Hg8N4ICl3 [P-3m1, No. 164] | GGA-PBEsol (remark: doubtful: the cell and its end members may not have kept one structure) | energy of mixing from Hg2NCl and Hg2NI in the P63/mmc structure: 4.799 meV/atom